| Crystal | Space group | System | Functional | Remark | Specific surface energy [J m-2] |
|---|---|---|---|---|---|
| NbTaTi3 (110) surface | C2/m, #12 | 12.8 Å slab | optB88-vdW | doubtful: it includes the strain energy of another functional's geometry | 2.2 |
| CdMgS2 (010) surface | Pmc21, #26 | 7.0 Å slab | PET-OMAD-S (machine-learned potential) | - | 0.4 |
| HfIr2Sc2 (11-20) surface | P-3m1, #164 | 8.9 Å slab | HSE06 | doubtful: it includes the strain energy of another functional's geometry | 1.8 |
| CSc2 (10-10) surface | P-3m1, #164 | 5.7 Å slab | SevenNet-l3i5 (machine-learned potential) | - | 1.1 |
| As2La4STe (110) surface | Imma, #74 | 6.1 Å slab | HSE06 | doubtful: it includes the strain energy of another functional's geometry | 0.5 |
| Ag2Br4Pb (010) surface | C2/m, #12 | 11.2 Å slab | HISS | doubtful: it includes the strain energy of another functional's geometry | 0.2 |
| CrMnNb2 (110) surface | Fm-3m, #225 | 10.8 Å slab | PET-OMat-S (machine-learned potential) | - | 2.4 |
| Cu2RuTa (100) surface | I4/mmm, #139 | 9.1 Å slab | r2SCAN+SOC | - | 2.6 |
| BaIrO6Sc (11-20) surface | P312, #149 | 8.0 Å slab | r²SCAN | - | 0.7 |
| Ag2RaSe4Si (001) surface | I222, #23 | 4.2 Å slab | HSE06 | - | 0.3 |
| GeNi3Rh4 (100) surface | I4/mmm, #139 | 5.7 Å slab | r²SCAN | doubtful | 2.1 |
| Al2CuNi2Ti (010) surface | Amm2, #38 | 6.3 Å slab | HISS | doubtful: it includes the strain energy of another functional's geometry | 1.6 |
| As4Cd2GeSn (100) surface | I-42m, #121 | 11.8 Å slab | r2SCAN+D3(BJ)-ATM | doubtful: it includes the strain energy of another functional's geometry | 0.8 |
| CaCu2Zn2 (100) surface | I4/mmm, #139 | 4.1 Å slab | HSEsol | doubtful: it includes the strain energy of another functional's geometry | 1.0 |
| Hf5N4 | I4/m | (100) surface, 7.1 Å film | r2SCAN+D3(BJ) | doubtful: it includes the strain energy of another functional's geometry | 2.6 |
| Mg2Pd3Zn4 (010) surface | C2/m, #12 | 7.8 Å slab | HSE06 | doubtful: it includes the strain energy of another functional's geometry | 1.2 |
| Ga6Hf10N (11-20) surface | P-31m, #162 | 7.9 Å slab | HSE06 | doubtful: it includes the strain energy of another functional's geometry | 2.2 |
| OZr2 (001) surface | P42/mnm, #136 | 8.1 Å slab | PBEsol | - | 2.0 |
| Mg4PdAl | I422 | (100) surface, 13.4 Å film | HSE06 | doubtful: it includes the strain energy of another functional's geometry | 0.9 |
| Sc3Au2Cu | P4/mmm | (110) surface, 9.4 Å film | BLYP | doubtful: it includes the strain energy of another functional's geometry | 1.0 |
| Nb2Ru (10-10) surface | P-3m1, #164 | 3.9 Å slab | LDA | doubtful: it includes the strain energy of another functional's geometry | 2.9 |
| BaRhZn2 (11-20) surface | R3m, #160 | 4.4 Å slab | HSE06 | doubtful: it includes the strain energy of another functional's geometry | 0.6 |
| Al3NiY (001) surface | Pnma, #62 | 21.1 Å slab | HSE06 | doubtful: it includes the strain energy of another functional's geometry | 1.8 |
| MoIr3 | P63/mmc | (0001) surface, 6.6 Å film | optB88-vdW | doubtful: it includes the strain energy of another functional's geometry | 2.9 |